| Crystal | Space group | System | Functional | Remark | Result |
|---|---|---|---|---|---|
| hexagonal WZrS2Te2 | P-6m2 | at the lattice parameters of WReS2Te2 | PBE+D3(BJ) | - | mean nearest-neighbour (NN) spacing 2.621 Å; ⟨d⟩ from the Zr site to its 6 NNs 2.532 Å |
| hexagonal ordered AlSe0.5S0.5 | P-6m2 | (0001)-plane biaxial strain: +4.5%, cell clamped out of plane | PBE+D3(BJ) | - | mean nearest-neighbour (NN) spacing 2.433 Å; shortest S–neighbor distance in the first coordination shell 2.390 Å; longest S–neighbour distance in the first coordination sphere 2.390 Å |
| orthorhombic W3MoSe4Te4 | Pmm2 | ε = -3% along [001], all other strain components zero | PBE+D3(BJ) | - | mean nearest-neighbour (NN) spacing 2.577 Å; shortest W–neighbor distance in the first coordination shell 2.514 Å; longest W–neighbour distance in the first coordination sphere 2.705 Å |
| tetragonal SrY2Si2 | P4mm | ε = +2% along [001], all other strain components zero | DFT-PBE | - | mean nearest-neighbour (NN) spacing 2.882 Å; shortest Si–neighbor distance in the first coordination shell 2.792 Å; longest Si–neighbour distance in the first coordination sphere 3.064 Å |
| TaNbSe8 | P422 | +2.4% biaxial strain in the (001) plane, other dimensions held | DFT-PBE | - | mean nearest-neighbour (NN) spacing 2.647 Å; shortest Se–neighbor distance in the first coordination shell 2.634 Å; longest Se–neighbour distance in the first coordination sphere 2.705 Å |
| tetragonal CaBaZr2O6 | P4/mmm | at the lattice parameters of CaPbZr2O6 | DFT-PBE | - | mean nearest-neighbour (NN) spacing 2.238 Å; ⟨d⟩ from the Ba site to its 12 NNs 2.983 Å |
| HgGeTe2 | - | two-dimensional (2D) nanosheet, strained +2.4% along both in-plane axes | DFT-PBEsol | - | mean nearest-neighbour (NN) spacing 2.723 Å; vertical distance between the top and bottom atoms 4.804 Å; shortest Ge–neighbor distance in the first coordination shell 2.662 Å; longest Ge–neighbour distance in the first coordination sphere 2.846 Å |
| tetragonal CaMnBi2 | P4/nmm | sheared by +3% between the [110] and [001] axes | DFT-PBE | not the ground state | mean nearest-neighbour (NN) spacing 3.051 Å; shortest Mn–neighbor distance in the first coordination shell 2.814 Å; longest Mn–neighbour distance in the first coordination sphere 2.814 Å |